Relaxed structures from a DFT study of Ag on Zn's site next to Cl on S's site in ZnS (F-43m)

They can include metastable forms and reference structures, such as a clean host or a free molecule. Learned potentials proposed many of the starting structures, and made any amorphous part.

A periodic cell (AgClS127Zn127), relaxed in DD-r2SCAN (18.4% exact exchange):
256
Lattice="-10.7866 10.7866 10.7866 10.7866 -10.7866 10.7866 10.7866 10.7866 -10.7866" pbc="T T T"
S 9.439 9.442 -9.437
Zn 10.787 8.102 -8.089
Zn 8.088 10.793 -8.087
S 9.45 6.746 -6.733
S 6.744 9.437 -6.743
Zn 5.384 5.392 -5.382
Zn 10.811 5.406 -5.35
Zn 8.09 8.099 -5.382
Zn 5.395 10.787 -5.394
S 6.755 12.133 -4.059
S 4.041 4.042 -4.042
S 9.433 4.049 -4.04
S 14.858 4.052 -4.018
S 6.744 6.739 -4.047
S 12.142 6.778 -4.008
S 9.441 9.442 -4.042
S 4.047 14.828 -4.048
Zn 5.376 2.697 -2.674
Zn 16.191 2.696 -2.685
Zn 2.694 5.392 -2.696
Zn 8.091 5.391 -2.691
Zn 13.49 5.398 -2.694
Zn 5.395 8.088 -2.697
Zn 10.786 8.107 -2.674
Zn 2.705 10.778 -2.696
Zn 8.09 10.789 -2.696
Zn 5.415 13.484 -2.714
Zn 2.707 16.179 -2.705
S 12.135 4.045 -1.352
S 4.049 6.734 -1.353
S 6.748 9.433 -1.353
S 4.081 12.127 -1.384
S 1.356 14.819 -1.352
S 4.03 1.347 -1.334
S 1.345 4.046 -1.347
S 6.739 4.046 -1.344
S 9.437 6.744 -1.344
S 4.042 17.525 -1.345
S 1.346 20.223 -1.346
Zn 0.002 0.006 -0.001
Zn 5.393 0.002 0.001
Zn 16.176 0.006 -0.001
Zn 2.689 2.701 0.009
Zn 8.092 2.695 -0.005
Zn 13.482 2.697 -0.006
Zn 0.001 5.398 0.003
Zn 5.394 5.393 0.003
Zn 10.787 5.391 -0.005
Zn 2.703 8.087 -0.004
Zn 8.09 8.089 0.003
Zn 13.48 8.089 0.001
Zn 0.024 10.744 -0.013
Zn 5.395 10.779 -0.004
Zn 2.739 13.459 -0.013
Zn 8.084 13.482 0.003
S 1.445 12.038 1.219
S 9.441 -1.347 1.346
S 14.824 -1.341 1.345
S 12.133 1.349 1.345
S 17.528 1.348 1.349
S 6.743 1.351 1.348
S 9.441 4.042 1.346
S 14.829 4.042 1.346
S 1.348 6.746 1.348
S 6.75 6.732 1.35
S 12.132 6.74 1.348
S 4.071 9.411 1.341
S 6.737 12.134 1.348
S 4.049 14.836 1.344
S 4.047 -1.345 1.352
S 1.346 1.347 1.354
S -1.346 4.048 1.352
S 4.043 4.047 1.352
S 9.435 9.44 1.352
S 1.356 17.532 1.361
Zn 5.415 -2.68 2.697
Zn 10.784 -2.696 2.696
Zn 16.159 -2.676 2.701
Zn 2.697 0 2.7
Zn 8.098 0.007 2.692
Zn 13.477 0.006 2.697
Zn 0.001 2.701 2.698
Zn 5.392 2.698 2.695
Zn 10.787 2.695 2.693
Zn 16.179 2.699 2.696
Zn -2.695 5.398 2.698
Zn 2.695 5.4 2.697
Zn 8.096 5.387 2.695
Zn 13.476 5.385 2.692
Zn 0.003 8.1 2.7
Zn 5.404 8.079 2.697
Zn 10.785 8.09 2.695
Zn -2.71 10.744 2.722
Zn 2.706 10.776 2.669
Zn 8.083 10.788 2.697
Zn 5.383 13.48 2.7
Zn 2.739 16.193 2.722
Ag 0.17 13.313 2.868
S 1.351 -1.35 4.049
S 6.755 -1.334 4.047
S 12.135 -1.349 4.044
S -1.344 1.347 4.043
S 4.045 1.349 4.046
S 14.832 1.348 4.044
S 9.443 1.35 4.046
S -4.044 4.046 4.043
S 1.347 4.049 4.044
S 6.741 4.045 4.045
S 12.132 4.04 4.046
S -1.349 6.746 4.046
S 4.043 6.744 4.047
S 9.438 6.741 4.045
S 14.816 6.727 4.047
S 1.346 9.449 4.044
S 6.739 9.439 4.047
S 12.133 9.437 4.046
S 4.034 12.137 4.044
S 9.434 12.136 4.044
S 6.737 14.832 4.046
S 4.081 -4.009 4.053
S -1.478 12.038 4.142
S -4.049 14.819 4.054
S 1.445 14.961 4.143
Zn 5.395 -5.389 5.401
Zn 2.705 -2.697 5.402
Zn 8.09 -2.697 5.391
Zn 13.482 -2.699 5.392
Zn 0.002 0 5.395
Zn 5.395 0.001 5.393
Zn 10.789 -0.001 5.393
Zn -2.689 2.701 5.386
Zn 2.69 2.697 5.388
Zn 8.088 2.694 5.388
Zn 13.484 2.694 5.393
Zn -5.393 5.392 5.391
Zn -0.001 5.4 5.392
Zn 5.389 5.395 5.387
Zn 10.788 5.395 5.387
Zn -2.701 8.087 5.401
Zn 2.688 8.101 5.386
Zn 8.088 8.093 5.387
Zn 13.482 8.088 5.393
Zn -5.394 10.778 5.402
Zn -0.029 10.776 5.404
Zn 5.382 10.794 5.386
Zn -2.71 13.459 5.436
Zn 2.706 13.511 5.404
Zn 8.083 13.484 5.392
S 12.136 -4.059 6.727
S 6.748 -4.04 6.747
S 9.441 -1.351 6.738
S 14.837 -1.354 6.733
S 4.051 -1.34 6.748
S 1.348 1.349 6.743
S 12.138 1.345 6.744
S 6.744 1.35 6.743
S -1.346 4.047 6.74
S 4.037 4.048 6.735
S 9.439 4.044 6.738
S -4.051 6.734 6.747
S 1.349 6.744 6.741
S 6.738 6.745 6.738
S 12.132 6.739 6.743
S 4.042 9.441 6.74
S 9.434 9.445 6.735
S 1.346 12.137 6.732
S 6.739 12.133 6.741
S -1.356 9.411 6.769
S -4.082 12.127 6.778
Zn 10.785 -8.088 8.09
Zn 8.09 -5.396 8.091
Zn 5.395 -2.696 8.093
Zn 10.786 -2.719 8.073
Zn 2.695 0.001 8.092
Zn 8.09 -0.011 8.082
Zn -0.003 2.698 8.09
Zn 5.372 2.692 8.07
Zn 10.787 2.696 8.078
Zn -2.694 5.393 8.091
Zn 2.69 5.395 8.087
Zn 8.089 5.394 8.067
Zn -5.395 8.088 8.093
Zn 0 8.079 8.102
Zn 5.387 8.096 8.084
Zn 10.79 8.11 8.07
Zn -8.092 10.787 8.092
Zn -2.701 10.779 8.093
Zn 2.688 10.794 8.08
Zn 8.088 10.793 8.087
Zn 0.003 13.48 8.081
S 9.438 -9.439 9.439
S 6.75 -6.743 9.448
S 4.049 -4.04 9.446
S 9.437 -4.049 9.436
S 12.142 -1.385 9.403
S 6.744 -1.346 9.441
S 9.45 1.34 9.435
S -1.35 1.351 9.44
S 4.046 1.35 9.441
S -4.042 4.046 9.436
S 1.348 4.045 9.439
S 6.72 4.058 9.418
S -1.348 6.732 9.448
S 4.041 6.745 9.435
S 9.425 6.762 9.418
S -4.051 9.433 9.446
S 1.349 9.439 9.437
S 6.738 9.442 9.435
S -1.349 12.134 9.434
S 4.044 12.133 9.437
S 1.349 -1.334 9.453
Zn 7.972 2.589 10.67
Zn 10.894 5.51 10.67
Zn 8.096 -8.088 10.793
Zn 5.394 -5.396 10.787
Zn 8.091 -2.702 10.789
Zn -0.005 0.007 10.795
Zn 5.384 -0.011 10.788
Zn 2.69 2.694 10.786
Zn -5.389 5.391 10.789
Zn -0.002 5.387 10.793
Zn 5.37 5.394 10.786
Zn -8.08 8.099 10.788
Zn -2.694 8.089 10.787
Zn 2.69 8.093 10.785
Zn 8.089 8.113 10.786
Zn -0.001 10.788 10.78
Cl 9.316 4.166 12.014
S 6.739 -4.049 12.135
S 4.041 -1.351 12.139
S 9.433 -1.353 12.131
S 6.737 1.34 12.147
S 1.349 1.35 12.14
S -1.352 4.042 12.138
S 4.04 4.044 12.136
S -4.042 6.744 12.135
S 1.348 6.741 12.136
S 6.72 6.762 12.122
Zn 5.376 -2.719 13.483
Zn 2.696 -0.001 13.486
Zn -0.005 2.695 13.485
Zn 5.381 2.696 13.485
Zn -2.702 5.391 13.485
Zn 2.69 5.395 13.486
Zn 7.973 5.51 13.591
S 6.705 -1.385 14.84
S 4.046 1.345 14.835
S 1.349 4.04 14.83
S -1.35 6.74 14.829
S 4.046 6.739 14.83
Zn -0.001 0.006 16.174
Zn 2.696 2.694 16.181
Zn -0.005 5.385 16.173
S 4.036 -1.354 17.535
S 1.347 1.348 17.529
S -1.351 4.042 17.527

A periodic cell (AgClS127Zn127, charge +1, net moment 1 μB), relaxed in r2SCAN:
256
Lattice="-10.7804 10.7804 10.7804 10.7804 -10.7804 10.7804 10.7804 10.7804 -10.7804" pbc="T T T"
S 9.439 9.436 -9.427
S 6.74 9.433 -6.738
S 12.122 9.436 -6.744
Zn 8.09 8.084 -5.395
Zn 13.462 8.08 -5.403
Zn 5.39 10.777 -5.392
Zn 10.781 10.776 -5.389
Zn 8.082 13.455 -5.387
S 14.825 4.045 -4.039
S 6.744 6.734 -4.049
S 12.123 6.734 -4.048
S 4.044 9.432 -4.046
S 9.433 9.433 -4.045
S 6.734 12.125 -4.039
S 4.034 14.818 -4.036
Zn 5.391 2.695 -2.696
Zn 10.778 2.703 -2.685
Zn 16.172 2.696 -2.694
Zn 8.088 5.389 -2.699
Zn 13.467 5.388 -2.7
Zn 5.403 8.091 -2.708
Zn 10.779 8.083 -2.699
Zn 8.087 10.777 -2.696
Zn 5.385 13.472 -2.691
Zn 2.686 16.167 -2.688
S 6.74 4.04 -1.35
S 4.059 6.736 -1.365
S 9.433 6.736 -1.351
S 14.813 6.74 -1.355
S 9.434 1.348 -1.344
S 4.041 1.352 -1.346
S 14.83 1.354 -1.336
S 12.127 4.045 -1.343
S 6.741 9.432 -1.35
S 4.041 12.123 -1.347
S 9.429 12.122 -1.341
S 1.346 14.815 -1.343
S 6.731 14.818 -1.34
S 4.03 17.513 -1.336
Zn 0.002 0 0.003
Zn 5.385 0.003 0.005
Zn 10.78 0.001 0.007
Zn 16.176 0.001 0.006
Zn 2.695 2.701 -0.001
Zn 8.085 2.697 0.004
Zn 13.471 2.695 0.003
Zn 18.863 2.691 -0.009
Zn 5.399 5.393 -0.004
Zn 10.777 5.393 0.001
Zn 16.147 5.384 -0.016
Zn 2.721 8.092 -0.026
Zn 8.088 8.085 -0.003
Zn 13.467 8.087 -0.005
Zn 5.396 10.782 -0.003
Zn 10.78 10.776 0.004
Zn 2.69 13.464 0.005
Zn 0 16.163 0.003
Zn 5.383 16.167 0.008
Zn 2.685 18.865 0.009
S 4.039 -1.346 1.348
S 9.43 -1.346 1.349
S 6.736 1.35 1.347
S 12.127 1.348 1.35
S 1.348 1.356 1.347
S 4.047 4.047 1.346
S 9.433 4.044 1.348
S -1.336 4.051 1.345
S 1.404 6.698 1.291
S 6.74 6.739 1.346
S 12.126 6.741 1.347
S 4.049 9.433 1.347
S 9.432 9.432 1.348
S 1.346 12.102 1.349
S 6.741 12.127 1.348
S -1.348 14.812 1.349
S 4.038 14.815 1.348
S 14.827 -1.346 1.351
S 17.522 1.355 1.353
S 14.819 4.044 1.351
S 1.343 17.512 1.351
Ag 0.148 8.398 2.546
Zn 5.384 -2.696 2.696
Zn 10.779 -2.693 2.697
Zn 16.174 -2.697 2.696
Zn 2.692 0 2.693
Zn 8.083 0.001 2.698
Zn 13.472 -0.005 2.695
Zn 18.865 -0.004 2.694
Zn -0.003 2.683 2.698
Zn 5.396 2.697 2.697
Zn 10.779 2.695 2.696
Zn 16.148 2.677 2.692
Zn 2.721 5.407 2.702
Zn 8.089 5.394 2.694
Zn 13.464 5.389 2.693
Zn 5.402 8.092 2.694
Zn 10.778 8.088 2.696
Zn 2.74 10.804 2.71
Zn 8.087 10.781 2.696
Zn 0.007 13.466 2.688
Zn 5.408 13.489 2.691
Zn -2.691 16.164 2.695
Zn 2.692 16.163 2.695
Zn -0.001 18.861 2.696
S 9.433 -4.039 4.043
S 14.826 -4.045 4.043
S 6.732 -1.346 4.04
S 12.127 -1.349 4.043
S -1.348 1.349 4.043
S 9.432 1.348 4.041
S 14.816 1.341 4.046
S 4.038 1.354 4.035
S 6.741 4.045 4.04
S 12.126 4.043 4.043
S 1.35 4.051 4.031
S 9.433 6.742 4.042
S 14.812 6.739 4.046
S 6.742 9.435 4.048
S -1.342 12.106 4.036
S -4.04 14.814 4.043
S 1.346 14.812 4.042
S -1.347 17.513 4.042
S 4.036 17.514 4.038
S 17.494 4.027 4.061
Cl -1.452 6.645 4.146
S 4.061 6.739 4.053
S 4.076 12.153 4.055
S 1.505 9.501 4.183
Zn 10.781 -5.387 5.386
Zn 8.081 -2.693 5.386
Zn 13.478 -2.695 5.387
Zn 5.384 0.001 5.383
Zn 10.779 0 5.388
Zn 2.704 2.691 5.392
Zn 8.088 2.696 5.387
Zn 13.469 2.694 5.389
Zn 5.409 5.386 5.401
Zn 10.78 5.396 5.386
Zn 16.139 5.39 5.395
Zn 8.09 8.087 5.394
Zn 13.464 8.089 5.398
Zn 0.013 10.798 5.407
Zn 5.407 10.788 5.401
Zn 10.777 10.781 5.393
Zn -2.692 13.467 5.386
Zn 2.703 13.48 5.393
Zn -5.387 16.169 5.387
Zn -0.001 16.164 5.386
Zn 5.386 16.168 5.382
Zn 0.105 5.273 5.521
Zn 2.783 8.077 5.461
Zn -2.826 8.185 5.521
S 9.436 -6.736 6.734
S 6.73 -4.043 6.728
S 12.129 -4.041 6.735
S 4.02 -1.341 6.715
S 9.427 -1.345 6.734
S 12.127 1.346 6.734
S 1.342 1.355 6.733
S 6.728 1.355 6.725
S 4.04 4.048 6.737
S 9.432 4.05 6.728
S 6.747 6.738 6.746
S 12.126 6.737 6.742
S -6.741 9.434 6.741
S -1.336 9.432 6.745
S 9.436 9.434 6.743
S -4.041 12.122 6.736
S 6.75 12.136 6.748
S -6.735 14.821 6.735
S -1.348 14.814 6.734
S -1.366 4.027 6.762
S -4.071 6.721 6.766
S 1.358 6.748 6.755
S 4.096 9.444 6.791
S 1.359 12.138 6.756
Zn 5.355 -2.7 8.047
Zn 8.075 -5.395 8.066
Zn 13.479 -5.387 8.076
Zn 10.781 -2.688 8.073
Zn 2.688 0.001 8.08
Zn 8.075 0.007 8.068
Zn 13.478 0.001 8.079
Zn 0.002 2.677 8.107
Zn 5.389 2.696 8.084
Zn 10.784 2.709 8.067
Zn -2.701 5.39 8.117
Zn 2.711 5.384 8.109
Zn 8.093 5.388 8.089
Zn -5.418 8.09 8.113
Zn 0.001 8.083 8.115
Zn 5.428 8.08 8.121
Zn 10.779 8.084 8.091
Zn -8.091 10.783 8.09
Zn -2.699 10.789 8.1
Zn 2.708 10.785 8.1
Zn 8.092 10.782 8.091
S 9.44 -9.427 9.437
S 6.738 -6.732 9.435
S 12.129 -6.733 9.428
S 9.422 -4.042 9.414
S 1.344 -1.346 9.428
S 6.684 -1.337 9.379
S 12.129 -1.347 9.426
S 4.031 1.354 9.426
S 9.42 1.372 9.399
S 1.344 4.044 9.437
S 6.734 4.045 9.43
S -1.351 6.739 9.444
S 4.05 6.74 9.443
S 9.437 6.734 9.439
S -9.434 9.434 9.436
S -4.046 9.434 9.436
S 1.351 9.436 9.438
S 6.76 9.439 9.456
Zn 8.014 -2.703 10.692
Zn 10.766 0.024 10.736
Zn 10.773 -5.373 10.754
Zn 5.375 0.004 10.767
Zn -2.694 2.694 10.786
Zn 2.692 2.695 10.784
Zn 8.083 2.699 10.773
Zn 0.002 5.389 10.792
Zn 5.395 5.388 10.788
Zn -2.703 8.089 10.792
Zn 2.7 8.087 10.788
Zn 8.098 8.08 10.793
S 9.293 -1.28 11.97
S 6.72 -4.033 12.118
S 4.037 -1.345 12.124
S 1.345 1.348 12.128
S 6.719 1.358 12.116
S -1.348 4.043 12.13
S 4.038 4.045 12.128
S -4.048 6.737 12.13
S 1.348 6.741 12.13
S 6.742 6.734 12.133
Zn 7.955 -5.508 13.37
Zn 5.361 -2.698 13.474
Zn 2.688 0.001 13.475
Zn 8.068 0.018 13.462
Zn -0.001 2.695 13.477
Zn 5.38 2.703 13.478
Zn -2.692 5.396 13.475
Zn 2.694 5.393 13.479
S 1.346 -1.346 14.825
S 6.731 -1.349 14.811
S -1.346 1.348 14.824
S 4.039 1.348 14.822
S -4.033 4.05 14.824
S 1.347 4.044 14.823
Zn 5.375 0.008 16.175
Zn -2.692 2.696 16.168
Zn 2.691 2.697 16.17
S 1.348 1.35 17.52
Zn -0.003 2.697 18.86

A periodic cell (AgClS127Zn127), relaxed in r2SCAN:
256
Lattice="-10.7804 10.7804 10.7804 10.7804 -10.7804 10.7804 10.7804 10.7804 -10.7804" pbc="T T T"
S 9.433 9.437 -9.432
Zn 10.781 8.098 -8.084
Zn 8.083 10.787 -8.083
S 9.445 6.742 -6.728
S 6.74 9.432 -6.74
Zn 5.381 5.39 -5.38
Zn 8.085 8.094 -5.38
Zn 5.392 10.781 -5.391
Zn 10.804 5.404 -5.347
S 6.752 12.126 -4.057
S 4.039 4.039 -4.04
S 9.428 4.047 -4.038
S 14.85 4.05 -4.015
S 6.74 6.735 -4.045
S 12.135 6.774 -4.006
S 9.436 9.436 -4.04
S 4.045 14.82 -4.046
Zn 5.372 2.695 -2.673
Zn 16.182 2.695 -2.683
Zn 8.087 5.388 -2.69
Zn 13.482 5.395 -2.692
Zn 5.392 8.083 -2.696
Zn 10.78 8.103 -2.672
Zn 2.703 10.772 -2.695
Zn 8.086 10.783 -2.694
Zn 5.412 13.476 -2.712
Zn 2.705 16.17 -2.703
S 12.128 4.043 -1.352
S 4.047 6.73 -1.353
S 6.745 9.428 -1.353
S 4.079 12.12 -1.384
S 1.356 14.81 -1.351
S 4.027 1.346 -1.333
S 1.344 4.044 -1.346
S 6.735 4.043 -1.344
S 9.432 6.74 -1.344
S 4.04 17.515 -1.344
S 1.345 20.212 -1.345
Zn 0.002 0.006 -0.001
Zn 5.39 0.002 0.001
Zn 16.167 0.006 -0.001
Zn 2.687 2.7 0.009
Zn 8.087 2.694 -0.005
Zn 13.474 2.696 -0.006
Zn 0.001 5.395 0.003
Zn 5.391 5.39 0.003
Zn 10.781 5.388 -0.005
Zn 2.702 8.082 -0.004
Zn 8.085 8.084 0.003
Zn 13.473 8.085 0.001
Zn 0.024 10.737 -0.013
Zn 5.393 10.773 -0.004
Zn 2.738 13.451 -0.013
Zn 8.08 13.474 0.003
S 1.444 12.031 1.218
S 9.435 -1.346 1.345
S 14.815 -1.34 1.345
S 12.127 1.348 1.344
S 17.518 1.348 1.348
S 6.739 1.35 1.347
S 9.436 4.039 1.345
S 14.821 4.04 1.345
S 1.348 6.742 1.347
S 6.747 6.728 1.349
S 12.125 6.736 1.347
S 4.069 9.406 1.341
S 6.733 12.127 1.347
S 4.046 14.827 1.344
S 4.045 -1.344 1.351
S 1.345 1.347 1.353
S -1.345 4.046 1.351
S 4.04 4.045 1.351
S 9.43 9.435 1.351
S 1.356 17.522 1.361
Zn 5.412 -2.678 2.695
Zn 10.778 -2.695 2.694
Zn 16.15 -2.675 2.7
Zn 2.695 0 2.698
Zn 8.093 0.007 2.69
Zn 13.469 0.006 2.695
Zn 0.001 2.699 2.697
Zn 5.389 2.696 2.693
Zn 10.781 2.694 2.691
Zn 16.17 2.697 2.695
Zn -2.693 5.395 2.697
Zn 2.693 5.397 2.695
Zn 8.091 5.384 2.694
Zn 13.468 5.382 2.69
Zn 0.003 8.095 2.699
Zn 5.401 8.074 2.695
Zn 10.779 8.086 2.693
Zn -2.71 10.737 2.72
Zn 2.705 10.77 2.667
Zn 8.078 10.781 2.695
Zn 5.38 13.472 2.699
Zn 2.738 16.184 2.72
Ag 0.182 13.293 2.878
S 1.35 -1.349 4.046
S 6.752 -1.333 4.045
S 12.128 -1.348 4.042
S -1.343 1.347 4.041
S 4.043 1.349 4.043
S 9.437 1.35 4.044
S 14.823 1.347 4.042
S -4.042 4.044 4.04
S 1.346 4.047 4.042
S 6.737 4.042 4.043
S 12.125 4.037 4.044
S -1.349 6.742 4.044
S 4.041 6.74 4.044
S 9.433 6.737 4.043
S 14.808 6.723 4.045
S 1.345 9.444 4.041
S 6.735 9.434 4.044
S 12.126 9.432 4.043
S 4.031 12.13 4.041
S 9.428 12.129 4.042
S 6.733 14.824 4.044
S 4.079 -4.006 4.051
S -1.478 12.031 4.139
S -4.047 14.81 4.052
S 1.443 14.953 4.139
Zn 5.393 -5.386 5.398
Zn 2.703 -2.695 5.399
Zn 8.086 -2.695 5.388
Zn 13.474 -2.697 5.389
Zn 0.002 0 5.391
Zn 5.392 0.001 5.39
Zn 10.782 -0.001 5.39
Zn -2.687 2.7 5.383
Zn 2.689 2.695 5.385
Zn 8.083 2.693 5.384
Zn 13.476 2.693 5.39
Zn -5.39 5.389 5.388
Zn -0.001 5.397 5.389
Zn 5.386 5.392 5.384
Zn 10.782 5.392 5.384
Zn -2.7 8.082 5.398
Zn 2.687 8.096 5.383
Zn 8.083 8.089 5.384
Zn 13.474 8.083 5.39
Zn -5.391 10.771 5.399
Zn -0.029 10.77 5.401
Zn 5.379 10.788 5.383
Zn -2.709 13.451 5.434
Zn 2.705 13.504 5.401
Zn 8.078 13.476 5.389
S 12.129 -4.057 6.723
S 6.745 -4.037 6.743
S 9.436 -1.35 6.735
S 14.829 -1.354 6.729
S 4.048 -1.339 6.744
S 1.347 1.349 6.739
S 6.74 1.35 6.739
S 12.131 1.344 6.74
S -1.345 4.045 6.736
S 4.035 4.046 6.731
S 9.433 4.042 6.734
S -4.049 6.73 6.743
S 1.348 6.74 6.737
S 6.734 6.741 6.734
S 12.125 6.735 6.739
S 4.04 9.435 6.735
S 9.429 9.44 6.731
S 1.345 12.13 6.727
S 6.735 12.127 6.737
S -1.355 9.406 6.765
S -4.08 12.12 6.775
Zn 10.779 -8.083 8.085
Zn 8.085 -5.393 8.087
Zn 13.473 -5.391 8.086
Zn 5.392 -2.694 8.088
Zn 10.78 -2.717 8.068
Zn 2.694 0.001 8.087
Zn 8.085 -0.01 8.077
Zn -0.003 2.696 8.085
Zn 5.37 2.691 8.066
Zn 10.781 2.694 8.073
Zn -2.693 5.39 8.087
Zn 2.688 5.392 8.082
Zn 8.084 5.391 8.063
Zn -5.392 8.083 8.088
Zn -0.001 8.074 8.097
Zn 5.384 8.091 8.08
Zn 10.784 8.105 8.066
Zn -8.087 10.781 8.087
Zn -2.7 10.773 8.088
Zn 2.687 10.788 8.075
Zn 8.083 10.787 8.082
Zn 0.003 13.472 8.076
S 9.433 -9.433 9.433
S 6.747 -6.739 9.442
S 4.047 -4.037 9.441
S 9.432 -4.046 9.431
S 12.135 -1.384 9.397
S 1.349 -1.333 9.448
S 6.74 -1.345 9.436
S 4.043 1.35 9.436
S 9.445 1.338 9.429
S -1.349 1.35 9.435
S -4.04 4.043 9.431
S 1.347 4.042 9.433
S 6.716 4.056 9.412
S -1.347 6.728 9.442
S 4.038 6.741 9.43
S 9.418 6.759 9.412
S -4.049 9.428 9.441
S 1.348 9.434 9.431
S 6.734 9.437 9.43
S -1.349 12.127 9.429
S 4.041 12.127 9.431
Zn 7.967 2.587 10.663
Zn 10.888 5.508 10.663
Zn 8.091 -8.084 10.787
Zn 5.391 -5.393 10.781
Zn 8.087 -2.7 10.783
Zn -0.005 0.007 10.789
Zn 5.381 -0.01 10.781
Zn 2.688 2.693 10.779
Zn -5.386 5.388 10.783
Zn -0.002 5.384 10.787
Zn 5.367 5.391 10.78
Zn -8.076 8.094 10.781
Zn -2.693 8.084 10.781
Zn 2.688 8.089 10.779
Zn 8.084 8.108 10.78
Zn -0.001 10.782 10.774
Cl 9.316 4.159 12.012
S 6.735 -4.046 12.128
S 4.039 -1.35 12.132
S 9.428 -1.352 12.124
S 1.348 1.35 12.133
S 6.733 1.338 12.141
S -1.351 4.039 12.132
S 4.038 4.042 12.129
S -4.04 6.74 12.128
S 1.347 6.738 12.129
S 6.716 6.759 12.114
Zn 5.372 -2.718 13.476
Zn 2.694 -0.001 13.478
Zn -0.005 2.694 13.477
Zn 5.377 2.694 13.477
Zn -2.701 5.388 13.477
Zn 2.688 5.392 13.478
Zn 7.967 5.508 13.584
S 6.701 -1.384 14.831
S 4.044 1.344 14.827
S 1.348 4.037 14.821
S -1.349 6.736 14.821
S 4.043 6.735 14.821
Zn -0.001 0.006 16.165
Zn 2.694 2.693 16.172
Zn -0.006 5.382 16.164
S 4.033 -1.354 17.525
S 1.346 1.347 17.519
S -1.351 4.04 17.517
